CH$_3$N(CH$_3$)CH$_2$CH adsorbate on CoSi$_2$(111), Si-terminated; r²SCAN+rVV10//rev-vdW-DF2 (remark: the same calculation in rev-vdW-DF2 missed its lab check); formation energy (against CH4(g), NH3(g) and H2(g)) 2.79 eV